First-principles data

| Compound | System | Method | Remark | Result |
|---|---|---|---|---|
| bare Ge(100), with buckled dimers (p(2×2)) | surface Ge atom (bonded to 3 Ge, and to O of the adsorbate; 0.6 Å below the adsorbate-free surface's top heavy atom) beside intact adsorbed acetylacetone (enol), coverage 0.78 per nm² | r²SCAN ΔSCF on r²SCAN+rVV10 geometries | a 3p hole stands in for the 3d one | binding energy E_b of the germanium 3d5/2 level with respect to the vacuum level of the surface without adsorbates (calibrated to one measured line) 34.16 eV; binding energy offset of the germanium 3d5/2 photoemission peak from the substrate's own peak 0.36 eV; initial-state contribution to the substrate-referenced germanium 3d5/2 binding-energy shift 0.14 eV; Ge 3d5/2 core-level shift from the substrate line (final-state part only) 0.22 eV |
| Si0.5Ge0.5(100) with every Si–Ge dimer saturated by OH (on Si) and H (on Ge), adjacent dimers in a row oppositely oriented | surface Ge atom (bonded to 2 Si and Ge, and to O of the adsorbate; 3.0 Å below the adsorbate-free surface's top heavy atom) beside reacted MoO2Cl2 (split into Cl2MoO (on Ge and H) and O (on Ge and Si)), areal coverage of 0.82 per square nanometer | HSE06 ΔSCF on r²SCAN+rVV10 geometries | its lab check passed, but had no case like this; one random arrangement of the alloy; a 3p hole stands in for the 3d one; other products may be lower | binding energy E_b of the germanium 3d5/2 level with respect to the vacuum level of the surface without adsorbates (calibrated to one measured line) 34.24 eV; binding energy offset of the germanium 3d5/2 photoemission peak from the substrate's own peak 0.81 eV |